Computed values

TaCo4Al3 (I4/mmm), (100) surface, 4.1 Å film | HSE06 | mean density of states in a window of roughly ±0.2 eV centred on EF 0.231 states/eV per atom | near-EF spin polarization 33.98 % | largest local spin magnetic moment μ_spin 1.630 Bohr magnetons
V3WRu2, (010)-oriented film, about 13 Å thick ({110} on the underlying cubic axes), with Mn for the outermost Ru | HSE06 | mean density of states in a window of roughly ±0.2 eV centred on EF 0.534 states/eV per atom
LaZnGa3, (100)-oriented film, about 9 Å thick | AM05 (remark: doubtful) | mean density of states in a window of roughly ±0.2 eV centred on EF 0.434 states/eV per atom
ScZrTi2P2 (I4mm, no. 107), (100) surface plane, 5.5 Å film | HSE12s | mean density of states in a window of roughly ±0.2 eV centred on EF 0.829 states/eV per atom
PtCu3 (P6_3/mmc, no. 194), (0001) surface plane, 6.3 Å film | r2SCAN+SOC | mean density of states in a window of roughly ±0.2 eV centred on EF 0.409 states/eV per atom
BaSrCuGe (R3m, no. 160) | LDA | mean density of states in a window of roughly ±0.2 eV centred on EF 0.836 states/eV per atom | average band velocity magnitude at EF 2.488 10⁵ m/s
V2W5 (C2/m, no. 12), (001) surface plane, 20.6 Å film | HSE06 | mean density of states in a window of roughly ±0.2 eV centred on EF 0.460 states/eV per atom
Mg4Pd5Au (P4/mmm, no. 123), (110) surface plane, 9.1 Å film | r²SCAN (remark: doubtful) | mean density of states in a window of roughly ±0.2 eV centred on EF 0.355 states/eV per atom